Simulation summary

At the SevenNet-0+D3(BJ) (machine-learned potential) level, RbNa2SbO4 in No. 121 shows a volume of 17.2 Å3/atom.
According to PBEsol+D3, GaAl2P2As in No. 119 (uniaxially strained by +1.5% along [110]) has a volume of 21.1 Å3/atom.